Simulation summary

HfNiSi4 (R-3m); MS0; theoretical band gap: 0.00 eV
Sc3Sn (P63/mmc); DFT-PBEsol; near-Fermi-level density of states (DOS, window half-width ≈ 0.2 eV): 1.797 states/eV per atom
CsCo2P2 (I4/mmm), +1.6% uniaxial strain along [001]; DFT-r2SCAN; near-Fermi-level density of states (DOS, window half-width ≈ 0.2 eV): 0.423 states/eV per atom; strain energy E_s: 1.149 meV/atom; uniaxial tensile stress (negative in compression): 1.225 GPa
Nb6VZn (I4/mmm); DFT-HSE06; formation energy: 0.06 eV per atom
SrNi2Si (Pmmn); DFT-PBEsol (remark: without LO-TO splitting); highest Γ-point phonon frequency: 403 cm⁻¹
TiIr6Rh (Fm-3m); DFT-HSE06 (remark: doubtful: it includes the strain energy of another functional's geometry); formation energy: -0.41 eV per atom
Ag3ZnAl6 (P-3m1); DFT-HSE06 (remark: doubtful); near-Fermi-level density of states (DOS, window half-width ≈ 0.2 eV): 0.235 states/eV per atom
La2SbO2 (I4/mmm); DFT-PBEsol; near-Fermi-level density of states (DOS, window half-width ≈ 0.2 eV): 0.173 states/eV per atom; Drude ħω_p (rms average over x, y and z): 4.020 eV; in-plane Drude plasma frequency: 4.921 eV; c-axis unscreened plasma energy: 0.218 eV; ρ × λ (directional average): 27.09 10⁻¹⁶ Ω m²; (ρλ)_ab: 18.08 10⁻¹⁶ Ω m²